Calculated properties

Within DD-PBE0 on HSE06 geometries, a substitutional copper impurity at the hafnium site in hafnon (HfSiO₄) (charge +1, spin 2, about C1 symmetry, nucleus: Cu with 5 O at 1.93 to 2.06 Å, part of the defect and with the most spin) (remark: not checked against measurements; a lower, rearranged state exists) is found to have a quadrupole coupling eQVzz/h of ⁶³Cu of 12.6 MHz.